Computed values

Within r2SCAN, cubic vanadium(III) fluoride (space group Pm3̄m, no. 221) (remark: doubtful: the run may have ended in a false, metastable or unconverged electronic or spin state) is found to have a D(E) averaged from about 0.4 eV below to about 0.4 eV above EF of 0.610 states/eV per atom.
Zr2Nb2SnGe (space group Cmcm) was studied in PET-OMat-S (machine-learned potential), where its volume equals 20 Å^3/atom.
tetragonal AgNbHf (space group P4/nmm, no. 129) was studied in r2SCAN (remark: without LO-TO splitting), where its highest optical phonon frequency at Γ equals 232 cm^-1.
trigonal manganese ditelluride (space group P3̄m1, no. 164) (constrained to the VTe₂ lattice) was studied in LDA, where its net magnetic moment μ equals 0.7 Bohr magnetons per atom.
Within r2SCAN, cubic PbRhMnTi (space group F4̄3m, no. 216) is found to have a lowest zone-centre optic mode frequency (negative when imaginary) of 181.3 cm^-1.
Within PET-OMAD-S (machine-learned potential), rhombohedral Ge₃Si₅ (space group R3m, no. 160) (remark: without LO-TO splitting) is found to have a highest optical phonon frequency at Γ of 483 cm^-1.
Within HSE06, Nb3CuRh2 (space group C2/m) is found to have a ΔHf of -0.3 eV per atom.
tetragonal In₃Hg₂Na₃Te₈ (space group P4̄, no. 81) was studied in SCAN+rVV10, where its hole conductivity effective mass (directional harmonic mean) equals 0.293 m_e.